DFT results

O'3-NaNiO2 (C2/m, #12) by Boltzmann equation in the hybrid HSE06 (remark: without scattering by spins) → ratio of the best direction's lattice thermal conductivity to the worst's at 300 K by the Boltzmann equation in HSE06 4.41, lattice thermal conductivity in its worst direction at 300 K by the Boltzmann equation in HSE06 7.56 W/(m K), mean lattice thermal conductivity in HSE06 at 300 K 17.5 W/(m K)
NaBa3O2 (P2_1/m, #11) by r2SCAN (remark: relaxed again into space group Cmcm) → product of λ and the phonons' mean square energy in r2SCAN 80 meV², logarithmic mean energy of the phonons that couple in r2SCAN 7.2 meV